First-principles data

Compound, Case, Functional, Remark, Result
SiHF3* dissociation to SiHF2* + F* at the (100) surface of iridium, -, optB88-vdW//rev-vdW-DF2, "the same calculation in rev-vdW-DF2 missed its lab check; the path may rise further; it probably has a faster way to split; only an estimate, as no saddle converged; a reactant or product has no intact minimum; further bonds break past the saddle", saddle-point energy with respect to the gaseous reactant 0.04 eV
single-silanol-terminated (101) surface of α-cristobalite SiO2 with a hydroxyl density of 4.9 nm⁻², "etch step (*NH)(*O)2SiF + HCl(g) → (*NH)(*O)SiClF + *OH (HCl breaking the Si-O back bond; NH in place of one of the site's O neighbours), 1.63 nm² cell", transition-state theory on r2SCAN+rVV10, this method missed its lab check on barriers, "log10 reaction rate (s⁻¹ per free site, from gas, 1 Torr, 25 °C) -18.9; log10 reaction rate (s⁻¹ per free site, from gas, 1 Torr, 250 °C) -9.8; log10 reaction rate (s⁻¹ per free site, from gas, 1 Torr, 600 °C) -4.8; log base 10 of the per-second reaction rate constant of the adsorbed species at 25 °C -14.4; log base 10 of the per-second reaction rate constant of the adsorbed species at 250 °C -3.0; log base 10 of the per-second reaction rate constant of the adsorbed species at 600 °C 3.0"
bare β-Ga2O3 (010) surface, "C atom (in C2H6N; bonded to 3 H and N; C-N 1.46 Å) of reacted SiH(NMe2)3 (split into C4H12N2Si (on Ga and O), H (on Ga) and C2H6N (on Ga)), coverage 0.73 per nm²", PBEsol ΔSCF on r2SCAN+rVV10 geometries, "its lab check passed, but had no case like this; the surface is metastable, as it has a lower form; other products may be lower", "C 1s core ionization energy (relative to the vacuum level of the surface with no adsorbate, calibrated using one experimental peak) 290.53 eV"
"B-doped Si3Ge (P-4m2, 1.04% of Si sites substituted, 3.8×10²⁰ cm⁻³)", "ordered alloy, periodic array of neutral dopants, site beside 4 Si, at the undoped r2SCAN lattice, site symmetry -42m, no spin-orbit coupling", HSE06 on r2SCAN geometries, "not checked against measurements; another form is close in energy, and other methods may prefer it", E_c(0.33 of Γ→Z) − E_CBM in the undoped host 0.180 eV; variation with doping of E_c − E_CBM for the valley at 0.33 of the way from Γ to Z 0.018 eV